compound	symmetry	measured	method	formation energy [eV/atom]
TiMg2O4	P4122, No. 91	TiMg2O4 (Fd-3m): formation enthalpy = -2164 kJ/mol (298 K)	r2SCAN	-3.16